{"formula": "Ag1 Bi1 F2 O1", "sg": "Cmcm", "xc": "DFT-r2SCAN", "B/G ratio": 2.69, "longitudinal speed of sound [km s⁻¹]": 3.79, "transverse speed of sound [km s⁻¹]": 1.89, "Debye-averaged speed of sound [km s⁻¹]": 2.12, "θD [K]": 253, "minimal lattice thermal conductivity (k_min) [W/(m K)]": 0.68}